DFT results

Calculations on Sc2AlSi2 (scandium aluminum silicide) (#12) with r2SCAN meta-GGA yield a mean Bader charge on scandium atoms of 1.44 e, a mean Bader charge on aluminum atoms of 1.20 e and a mean Bader charge on silicon atoms of -2.04 e.
With r2SCAN meta-GGA, we obtain for Sr2Mg5Zn12 (R-3m) a mean Bader charge on strontium atoms of 1.33 e, a mean Bader charge on magnesium atoms of 1.41 e and a mean Bader charge on zinc atoms of -0.80 e.
Calculations on VHTe2 (R3m) with r2SCAN+rVV10 yield a mean Bader charge on vanadium atoms of 1.19 e, a mean Bader charge on hydrogen atoms of -0.43 e and a mean Bader charge on tellurium atoms of -0.38 e.
With r2SCAN meta-GGA, we obtain for Ti3Co2Si4 (titanium cobalt silicide) (#12) a mean Bader charge on titanium atoms of 1.40 e, a mean Bader charge on cobalt atoms of -0.88 e and a mean Bader charge on silicon atoms of -0.61 e.